bare cubic TaN(100), distorted, surface Ta atom (bonded to 5 N, and to O of the adsorbate; 0.2 Å below the adsorbate-free surface's top heavy atom) beside intact adsorbed MoOCl4, coverage 0.65 per nm² | r2SCAN ΔSCF on r2SCAN+rVV10 geometries (remark: its lab check passed, but had no case like this; the thin slab distorts; the surface is metastable, as it has a lower form; partly dissociated, with a bond stretched by over 18%; the slab is probably too thin, so it may be 0.4 eV off; its calibration, in a metal, may not carry over; at best metastable, as a reacted form is lower) | Ta 4f7/2 binding energy (referenced to the Fermi level, calibrated to one measured line): 24.27 eV
bimolecular gas-phase exchange GeH4 + SiH2I2 → GeH3I + SiH3I | transition-state theory with Eckart tunneling on ωB97M-V//ωB97X-D3(BJ) (remark: not checked against measurements) | base-10 logarithm of the limiting high-pressure rate constant k∞ in cm³ molecule⁻¹ s⁻¹ at 100 °C: -37.9 | base-10 logarithm of the limiting high-pressure rate constant k∞ in cm³ molecule⁻¹ s⁻¹ at 200 °C: -32.6 | base-10 logarithm of the limiting high-pressure rate constant k∞ in cm³ molecule⁻¹ s⁻¹ at 300 °C: -29.1 | base-10 logarithm of the limiting high-pressure rate constant k∞ in cm³ molecule⁻¹ s⁻¹ at 400 °C: -26.6
zircon (ZrSiO4), silicon–oxygen divacancy, charge -1, spin 1/2, about C1 symmetry, nucleus: O with 2 Zr at 2.07 to 2.15 Å and 1 O at 2.23 Å, with the most spin | r2SCAN on HSE06 geometries (remark: this charge is never the stable one; in a test radical the isotropic part was over 25% off the all-electron value) | Fermi contact hyperfine coupling a_iso of ¹⁷O: -109 MHz | uniaxial hyperfine constant b of the oxygen-17 nucleus (A∥ = a + 2b): -127 MHz
clean p(2×2)-reconstructed Si0.5Ge0.5(100) surface with asymmetric dimers, W atom (in F5W; bonded to 5 F, and to 2 Ge of the surface) of reacted WF6 (split into F5W (on Ge and Si) and F (on Si)), coverage 0.82 per nm² | r2SCAN+rVV10 (remark: one random arrangement of the alloy; other products may be lower) | smallest bonded W–F distance: 1.85 Å | maximum W–F bond length: 2.23 Å | shortest W(adsorbate)–Ge(surface) bond length: 2.59 Å | maximum W–Ge bond distance to the substrate: 2.91 Å | height z (z = 0 at the top heavy atom of the adsorbate-free surface): 1.2 Å